DFT (r2SCAN) run on Pd2CoRhAs2 (P-4m2) finished: electronic density of states near the Fermi level (within about 0.2 eV) = 0.169 states/eV per atom